{"formula": "bare Al(111)", "case": "surface Al atom (bonded to 9 Al, and to Cl of the adsorbate; 0.2 Å above the adsorbate-free surface's top heavy atom; one of 2 alike) beside intact adsorbed SiH2Cl2, coverage 0.91 per nm²", "xc": "r2SCAN+rVV10", "remark": "partly dissociated, with a bond stretched by over 18%; at best metastable, as a reacted form is lower", "shortest Al–Al bond length [Å]": 2.80, "d_max(Al–Al) [Å]": 2.99, "aluminum–chlorine bond distance to the adsorbate [Å]": 2.34}